First-principles data

Formula; Space group; Case; Theory; Strain energy Es [meV/atom]; Shear stress τ [GPa]
strontium dioxide; C2/c, No. 15; shear strain of +0.75% between the [010] and [001] directions; vdW-DF-cx; 0.075; 0.243